With HSE12, we obtain for tetragonal MgBa2Se2F2 (P-4m2, tetragonal) a theoretical Eg (direct) of 3.954 eV.
With PBE0, we obtain for orthorhombic AlIn4P3As2 (Imm2, orthorhombic) (in the unit cell of Ga4AlP3As2) a theoretical Eg (direct) of 2.145 eV.
With DFT-PBEsol, we obtain for cubic Ta3Ba4NaO12 (Im-3m, cubic) (+1.5% shear, axes [110] and [001]) a theoretical Eg (direct) of 3.005 eV.
With N12, we obtain for monoclinic tritin tetroxide (P21/c, monoclinic) a theoretical Eg (direct) of 2.398 eV.